First-principles data

[r²SCAN] Rb₃ScP₂ (Ibam): ⟨ħω_LO⟩ = 23 meV
[r²SCAN+rVV10] BiI₂Cl (C2/m): ⟨ħω_LO⟩ = 19 meV, static dielectric constant ε0 in the Fröhlich polaron model = 37.4